Compound; Symmetry; Theory; Remark; Result; observed
Fm-3m Cu(111) on Cmc21 Si2N2O(010), fit 2; -; r2SCAN+rVV10; -; "smallest cross-interface atomic separation 2.09 Å; interface dipole potential -0.425 eV"; -
trigonal SiO2 (01-11)/ZnP2 (001) heterojunction; -; r2SCAN+rVV10 with HSE06 band edges; -; "VBO (SiO2 relative to ZnP2) -3.14 eV; CBO (SiO2 relative to ZnP2) 2.60 eV"; -
NaCl (100)/CaCl2 (010) heterojunction; -; r2SCAN+rVV10 with HSE06 band edges; -; "VBO (NaCl relative to CaCl2) -0.342 eV; CBO (NaCl relative to CaCl2) -0.702 eV"; -
Pmmn Cu3Ge(001) on P-6m2 WC(11-20); -; r2SCAN+rVV10; -; "ideal work of separation 3.33 J m⁻²; smallest cross-interface atomic separation 1.96 Å; work function difference (Cu3Ge minus WC) -0.0359 eV"; -
cubic LaAlO3 (110)/Si (100) heterojunction, fit 3; -; r2SCAN+rVV10 with HSE06 band edges; -; "VBO (LaAlO3 relative to Si) -3.60 eV; CBO (LaAlO3 relative to Si) 0.153 eV"; "the interface of Si with LaAlO3: valence band offset 3.2 eV (in size, film, XPS); the interface of Si with LaAlO3 (amorphous): conduction band offset 1.8 eV (LaAlO3's edge is the higher, derived from valence band offset with 6.2 eV gap)"
P-6m2 TaN(11-20) on R-3m Ba3P2O8(0001); -; r2SCAN+rVV10; -; "smallest cross-interface atomic separation 2.31 Å; interface dipole potential 4.63 eV"; -
P213 RhSi(111) on R3m MoS2(0001); -; r2SCAN+rVV10; this method failed a lab check: work of separation; ideal work of separation 1.36 J m⁻²; -
Pt (111)/PtS (101); -; r2SCAN+rVV10; this method failed a lab check: work of separation; ideal work of separation 2.25 J m⁻²; -
solid solution of silicon in copper at a temperature of 650 K; -; r2SCAN meta-GGA; -; "free energy of grain boundary segregation -0.412 eV; ΔE_seg (deepest site) -0.515 eV; misfit volume ΔV 0.768 Å³"; -
InSe (0001) [P-6m2]/rhombohedral Al2O3 (0001) heterojunction; -; r2SCAN+rVV10 with HSE06 band edges; -; "VBO (InSe relative to Al2O3) 1.61 eV; CBO (InSe relative to Al2O3) -5.48 eV"; -
InP (110) with a Sb overlayer; -; r2SCAN with HSE06 band edges; "this method failed a lab check: a barrier's change between two contacts on one III–V crystal; this method failed a lab check: a barrier's change between two nitrides or other such compounds on Si or Ge"; "ΦBn 0.379 eV; ΦBp 0.957 eV"; -
TiSi2 (010) [Cmcm]/BaSe3 (001); -; r2SCAN+rVV10; -; "smallest cross-interface atomic separation 2.46 Å; interface dipole potential -1.18 eV"; -
Cd (10-10)/YCuO2 (11-20); -; r2SCAN+rVV10; -; "smallest cross-interface atomic separation 2.37 Å; interface dipole potential 1.22 eV"; -
tetragonal YSi2 (001)/Cu2ZnGeSe4 (001); -; r2SCAN+rVV10; this method failed a lab check: work of separation; ideal work of separation 1.31 J m⁻²; -
Li2PdO2 (011)/SnO2 (101); -; r2SCAN+rVV10; -; "ideal work of separation 1.55 J m⁻²; smallest cross-interface atomic separation 1.78 Å; interface dipole potential -2.29 eV"; -
CdZnTe2 (100) [zincblende (110)]/Zr3GeO8 (101); -; r2SCAN+rVV10; -; "ideal work of separation 0.859 J m⁻²; smallest cross-interface atomic separation 1.95 Å; interface dipole potential 1.18 eV"; -
Ba6BiP3; P21/m, monoclinic; r2SCAN+rVV10; -; compression modulus 29 GPa; -
P4/nmm AgLaOS(102) on P43212 Cu2S(101); -; r2SCAN+rVV10 with HSE06 band edges; -; "VBO (AgLaOS relative to Cu2S) -0.0959 eV; CBO (AgLaOS relative to Cu2S) 0.981 eV"; -
Sn (100)/ThRh3 (111); -; r2SCAN+rVV10; -; "ideal work of separation 3.01 J m⁻²; smallest cross-interface atomic separation 2.61 Å; work function difference (Sn minus ThRh3) 0.201 eV"; -
CoSi (110)/rhombohedral GeTe (11-20); -; r2SCAN+rVV10; this method failed a lab check: work of separation; ideal work of separation 1.28 J m⁻²; -
LiPd (10-11)/YFeO3 (110); -; r2SCAN+rVV10; -; "smallest cross-interface atomic separation 1.82 Å; interface dipole potential 0.789 eV"; -
P-6m2 MoC(11-20) on R-3 CaPtF6(01-12); -; r2SCAN+rVV10; -; "smallest cross-interface atomic separation 2.03 Å; interface dipole potential -1.52 eV"; -
TiSi2 (001) [Fddd]/La2O2Se (0001); -; r2SCAN+rVV10 with HSE06 band edges; this method failed a lab check: a barrier's change between two metals on one substrate; "ΦBn 0.705 eV; ΦBp 2.56 eV"; -
hexagonal BN (0001)/SiC2N4 (111); -; r2SCAN+rVV10; -; smallest cross-interface atomic separation 1.55 Å; -